[ωB97X-D3(BJ)] gaseous [(InH3)2]⁻, doublet, rearranged, anion of: indium trihydride dimer: In-In distance = 2.955 Å, shortest In-H distance = 1.755 Å